TiN(100) (bare) versus OH-terminated a-HfO2 at 6.7 per nm², initial uptake of MoO2Cl2 after the inhibitor (dimethylamino)trimethylsilane (100 Pa; a full layer wherever it stays), precursor at 10 Pa; transition-state theory on rev-vdW-DF2//r2SCAN+rVV10 (no better than guessing on published processes) (remark: this method missed its lab check on sticking probabilities; first steps on ideal surfaces, not a film's selectivity; one patch of a glass that a learned potential made; this approach missed its lab check on selectivity); log10(rate on TiN(100) / rate on HfO2) at 250 °C: 5.0